DFT results

formula; symmetry; case; functional; substitution energy [eV]
In7P2As2Sb3; I-4m2; Bi substituting for Sb (site 1 of 2), 1/6 substitution; PET-OMat-S (machine-learned potential); 0.37
Sr2CaRuO6; P21/c; Ir substituting for Ru, 1 in 4; PET-OMat-S (machine-learned potential); 0.69